According to PBEsol, InSbGaAl2As5 (Cm) has a volumetric mass density of 4.862 g/cc, a mean nearest-neighbour distance of 2.499 angstrom, an a of 14.23 angstrom, a b-axis length of 4.112 angstrom, a cell parameter along the c axis of 9.523 angstrom and a β angle of the conventional unit cell of 115.7 deg. According to PBE, the (0001) surface of HgSn3 (P6_3/mmc, No. 194) (5.5 Å thick) has a work function Φ of 4.27 eV. According to rSCAN, Mg substituting for Al (Mg_Al) in InAlN2 (P3m1, No. 156) (site fraction 1/9) (remark: doubtful: it includes the strain energy of another functional's geometry) has a substitution energy of 2.38 eV. According to PBEsol, a neutral B vacancy defect (Vac_B) in β-tungsten monoboride (Cmcm, No. 63) (28-atom host supercell) has a mean outward relaxation of the nearest neighbours around the defect of -0.034 angstrom and a maximum atomic displacement in the host lattice of 0.036 angstrom. According to PBEsol, a neutral N vacancy (site 4 of 4) in Sc6InN7 (C2/m) (42-atom cell) has a mean outward relaxation of the nearest neighbours around the defect of 0.090 angstrom and a maximum atomic displacement in the host lattice of 0.091 angstrom. According to SCAN, Cs2Ag2TiTe4 (P4_2/mcm, No. 132) has a theoretical band gap of 1.11 eV. At the PET-OMat-S (machine-learned potential) level, the (100) surface of ThOs2Si2 (I4/mmm, No. 139) (6.3 Å thick) shows a surface formation energy of 2.15 J/m^2. At the PBE+D3(BJ) level, Mo2TeS3 (Cm, No. 8) shows a volume per atom of 19.0 Å³ per atom.